Calculated properties

| formula | symmetry | method | remark | formation energy [eV per atom] |
|---|---|---|---|---|
| triclinic C12H24P2Te2 | P-1, #2 | MS-PBEl | doubtful: it includes the strain energy of another functional's geometry | -0.1 |
| monoclinic SnSSe | Pm, #6 | rev-vdW-DF2 | - | -0.4 |
| orthorhombic FePtNi3 | Imm2, #44 | HSE06 | doubtful: it includes the strain energy of another functional's geometry | -0.2 |
| Sc3O4At | P4/mmm | r2SCAN | - | -3.3 |
| IrSbSe | P21/c | TM | doubtful: it includes the strain energy of another functional's geometry | -0.4 |
| cubic IrTi7 | Fm-3m, #225 | SevenNet-l3i5 (machine-learned potential) | - | -0.2 |
| orthorhombic TiPt3Au2 | Cmmm, #65 | PET-OMAD-S (machine-learned potential) | - | -0.5 |
| hexagonal Hf2OsAl3 | P63/mmc, #194 | MACE-MPA-0 (machine-learned potential) | - | -0.6 |